Simulation summary

bare AlN(10-10), surface Al atom (bonded to H and 3 N; 0.1 Å above the adsorbate-free surface's top heavy atom) beside reacted GeH4 (split into GeH3 (on N) and H (on Al)), coverage 1.08 per nm² by r²SCAN+rVV10 (remark: other products may be lower) => bonded Al–H distance 1.61 angstrom, shortest Al–N bond 1.88 angstrom, distance from Al to its farthest bonded N neighbor 1.95 angstrom